First-principles data

SiC (P63mc), 4H polytype, in shear on (10-10) along [0001], other stresses relaxed; r2SCAN; initial shear modulus 173 GPa
Fe (Im-3m), in shear on (110) along [1-11], other stresses relaxed; PBEsol; initial shear modulus 90 GPa
Si3N4 (P6_3/m), β-Si3N4-type structure, in shear on (01-10) along [2-1-10], other stresses relaxed; r2SCAN; initial shear modulus 121 GPa
Si (Fd-3m), in shear on (110) along [001], other stresses relaxed; r2SCAN; initial shear modulus 83 GPa